Simulation summary

Task: estimate the r²SCAN result for MgPdAuGa (F-43m, #216).
Answer: electrons per atom (filled shells, Pd 4d) 9.5, band centre from the Fermi level (filled shells, Pd 4d) -3.20 eV, electrons per atom (filled shells, Au 5d) 9.7, band centre from the Fermi level (filled shells, Au 5d) -5.44 eV, electrons per atom (filled shells, Ga 4s) 1.4 and band centre from the Fermi level (filled shells, Ga 4s) -7.10 eV

Task: estimate the r²SCAN result for Ba2Hg3Sn (Cm).
Answer: colour CIELAB (L*) 78, colour CIELAB (a*) 3, colour CIELAB (b*) 1 and colour CIELAB (C*) 3

Task: estimate the r2SCAN+rVV10 result for PuSbOSe₂ (P4/nmm, #129).
Answer: magnetic moment 1.0 μB per atom

Task: estimate the r²SCAN result for LaCuSn (P6₃/mmc, #194).
Answer: interband ε2 (0.5 eV) 5.6, interband ε2 (0.75 eV) 13, interband ε2 (1 eV) 44, interband ε2 (1.25 eV) 31, interband ε2 (1.5 eV) 25 and interband ε2 (2 eV) 13

Q: What does r2SCAN+rVV10 give for C₇H₄FeN₃O₂S₂ (P-1, #2)?
A: The bulk modulus is 13 GPa.

Q: What does r²SCAN give for Ca₆PtAg (Amm2, #38)?
A: The reflectance (450 nm) is 57 %, the reflectance (550 nm) is 69 %, the reflectance (633 nm) is 72 % and the reflectance (650 nm) is 72 %.

Task: estimate the r²SCAN result for La₂Ir₂AsPO₂ (P4mm, #99).
Answer: interband ε2 (3 eV) 8.6 and interband ε2 (5 eV) 6.0

Task: estimate the r²SCAN result for Th₂CoNiSi₄ (Amm2, #38).
Answer: quadrupole coupling size (Ni) 0.291 MHz and highest NQR line (Ni) 0.149 MHz

Task: estimate the r²SCAN result for Sr₃AgAl₄ (Pmmn, #59).
Answer: mean Bader charge (Sr) 1.32 e, mean Bader charge (Ag) -1.63 e and mean Bader charge (Al) -0.58 e

Task: estimate the r²SCAN result for NbW₂Mo (Immm, #71).
Answer: mean Bader basin volume (Nb) 13.9 Å³, mean Bader basin volume (W) 17.6 Å³ and mean Bader basin volume (Mo) 16.1 Å³

Q: What does r2SCAN+U give for MgFe(CO3)2 (P-1)?
A: The electron mass (at 12° from [110]) is 5.7 m_e, the electron mass (at 21° from [011]) is 6.5 m_e and the electron mass (at 28° from [1−10]) is 13 m_e.

Task: estimate the r²SCAN result for Ir-193 Mossbauer data on LaHfTaIr₂ (I-4m2, #119).
Answer: isomer shift against Ir metal (Ir) 2.61 mm/s

Task: estimate the r2SCAN+rVV10 result for C₂₄H₂₀BCs (I-42m, #121).
Answer: electrons per atom (filled shells, Cs 5p) 6.0, band centre from the valence band top (filled shells, Cs 5p) -6.81 eV, electrons per atom (filled shells, B 2p) 2.3, band centre from the valence band top (filled shells, B 2p) -3.19 eV, electrons per atom (filled shells, C 2p) 3.2 and band centre from the valence band top (filled shells, C 2p) -4.43 eV

Task: estimate the r²SCAN result for CsAl(SeO₄)₂ (P-3, #147).
Answer: mean Bader basin volume (Cs) 36.7 Å³, mean Bader basin volume (Al) 3.2 Å³, mean Bader basin volume (Se) 8.1 Å³ and mean Bader basin volume (O) 15.9 Å³

Q: What does r²SCAN give for GdTcRhSi₂ (I-4m2, #119)?
A: The site moments (Gd) is 7.13 μB and the site moments (Tc) is 0.05 μB.

Q: What does r²SCAN give for Sc₅Pd₄Ge₆ (Immm, #71)?
A: The states at the Fermi level per eV per atom of its element (Sc 3d) is 0.44, the states at the Fermi level per eV per atom of its element (Pd 4d) is 0.12, the states at the Fermi level per eV per atom of its element (Ge 4s) is 0.007 and the states at the Fermi level per eV per atom of its element (Ge 4p) is 0.15.